DFT results

r2SCAN shifted to the HSE06 gap gives Ag2GeO3 [No. 36] a theoretical absorption edge offset above E_g of 0.52 eV, a photon energy hν at the 10 per micron onset of direct absorption of 3.09 eV, a 589 nm absorption coefficient due to k-conserving transitions of 5.6 per μm and an ideal PCE at 0.5 μm absorber thickness (direct transitions only) of 18.9 %.

r2SCAN+rVV10 shifted to the HSE06 gap gives Zn4AsPI2 [No. 82] a theoretical absorption edge offset above E_g of 0.05 eV, a photon energy hν at the 10 per micron onset of direct absorption of 3.54 eV, a 589 nm absorption coefficient due to k-conserving transitions of 0.00 per μm and an ideal PCE at 0.5 μm absorber thickness (direct transitions only) of 9.5 %.

r2SCAN shifted to the HSE06 gap + SOC predicts that Cs2Rb2ZnBi2 [No. 166] has a theoretical absorption edge offset above E_g of 0.73 eV, a photon energy hν at the 10 per micron onset of direct absorption of 1.69 eV, a 589 nm absorption coefficient due to k-conserving transitions of 13 per μm and an ideal PCE at 0.5 μm absorber thickness (direct transitions only) of 12.5 %.

r2SCAN+rVV10 shifted to the HSE06 gap predicts that CeCl6F2 [No. 2] has a theoretical absorption edge offset above E_g of 0.32 eV, a photon energy hν at the 10 per micron onset of direct absorption of 2.69 eV, a 589 nm absorption coefficient due to k-conserving transitions of 4.4 per μm and an ideal PCE at 0.5 μm absorber thickness (direct transitions only) of 21.7 %.

r2SCAN+rVV10 shifted to the HSE06 gap gives C14H13ClN2PdS [P-1] a theoretical absorption edge offset above E_g of 0.05 eV, a photon energy hν at the 10 per micron onset of direct absorption of 2.53 eV, a 589 nm absorption coefficient due to k-conserving transitions of 0.00 per μm and an ideal PCE at 0.5 μm absorber thickness (direct transitions only) of 15.0 %.

r2SCAN shifted to the HSE06 gap gives IrBiSb [P21/c] a theoretical absorption edge offset above E_g of 0.45 eV, a photon energy hν at the 10 per micron onset of direct absorption of 1.02 eV, a 589 nm absorption coefficient due to k-conserving transitions of 45 per μm and an ideal PCE at 0.5 μm absorber thickness (direct transitions only) of 1.8 %.

r2SCAN shifted to the HSE06 gap gives Li2HfZrRh2Ge2 [No. 115] a theoretical absorption edge offset above E_g of 0.47 eV, a photon energy hν at the 10 per micron onset of direct absorption of 2.55 eV, a 589 nm absorption coefficient due to k-conserving transitions of 0.00 per μm and an ideal PCE at 0.5 μm absorber thickness (direct transitions only) of 11.7 %.

r2SCAN+rVV10 shifted to the HSE06 gap predicts that BaAgAuSiTe4 [C2] has a theoretical absorption edge offset above E_g of 0.00 eV, a photon energy hν at the 10 per micron onset of direct absorption of 2.21 eV, a 589 nm absorption coefficient due to k-conserving transitions of 7.1 per μm and an ideal PCE at 0.5 μm absorber thickness (direct transitions only) of 9.0 %.

r2SCAN shifted to the HSE06 gap predicts that LaMg2CrN4 [No. 31] has a theoretical absorption edge offset above E_g of 0.24 eV, a photon energy hν at the 10 per micron onset of direct absorption of 1.98 eV, a 589 nm absorption coefficient due to k-conserving transitions of 33 per μm and an ideal PCE at 0.5 μm absorber thickness (direct transitions only) of 18.1 %.

r2SCAN shifted to the HSE06 gap predicts that MgScVS4 [No. 74] has a theoretical absorption edge offset above E_g of 0.09 eV, a photon energy hν at the 10 per micron onset of direct absorption of 3.09 eV, a 589 nm absorption coefficient due to k-conserving transitions of 2.0 per μm and an ideal PCE at 0.5 μm absorber thickness (direct transitions only) of 21.3 %.

r2SCAN+U shifted to the HSE06 gap predicts that Ni3PdO6 [No. 146] has a theoretical absorption edge offset above E_g of 0.04 eV, a photon energy hν at the 10 per micron onset of direct absorption of 1.76 eV, a 589 nm absorption coefficient due to k-conserving transitions of 39 per μm and an ideal PCE at 0.5 μm absorber thickness (direct transitions only) of 28.3 %.

r2SCAN+rVV10 shifted to the HSE06 gap predicts that Pb2Bi2Se2S3 [P-3m1] has a theoretical absorption edge offset above E_g of 0.57 eV, a photon energy hν at the 10 per micron onset of direct absorption of 1.98 eV, a 589 nm absorption coefficient due to k-conserving transitions of 13 per μm and an ideal PCE at 0.5 μm absorber thickness (direct transitions only) of 20.3 %.